Calculated properties

elementary step CH<sub>3</sub>C(CH<sub>2</sub>)(CH<sub>3</sub>)NH<sub>2</sub>* + * → CH<sub>3</sub>C(CH)(CH<sub>3</sub>)NH<sub>2</sub>* + H* on Ru(0001)
functional: harmonic transition-state theory on optB88-vdW//rev-vdW-DF2
remark: the same calculation in rev-vdW-DF2 missed its lab check on barriers
log10 of the forward rate constant in s⁻¹ (200 °C): 10.1
log10 of the forward rate constant in s⁻¹ (300 °C): 10.7
log10 of the forward rate constant in s⁻¹ (400 °C): 11.1
log10 of the backward rate constant in s⁻¹ (300 °C, per site at unit coverages): 7.1

an O vacancy near the interface of orthorhombic Hf0.5Zr0.5O2(100) on amorphous SiO2, 3.0 Å into the amorphous SiO2 from interface 1, at a site bonded to 2 Si
functional: TASK
remark: one site in one model; shallow levels aren't counted
stable charge with the Fermi level at the VBM of orthorhombic Hf0.5Zr0.5O2: 2 e
stable charge with the Fermi level at the CBM of orthorhombic Hf0.5Zr0.5O2: 0.00 e

gas-phase dissociation PCl2(OiPr)⁻ → PCl2 + OiPr⁻
functional: ωB97M-V//ωB97X-D3(BJ)
remark: not checked against measurements
dissociation energy at 0 K: 2.91 eV

gaseous Ru(acac)(CO)2, name: (acetylacetonato)dicarbonylruthenium
functional: binary-encounter-Bethe (BEB) theory on Hartree-Fock orbitals with an ωB97M-V threshold
remark: not checked against measurements; Hartree-Fock's electronic state may differ from DFT's
peak total electron-impact ionization cross section: 23.5 Å²
electron energy at the peak of the ionization cross section: 87 eV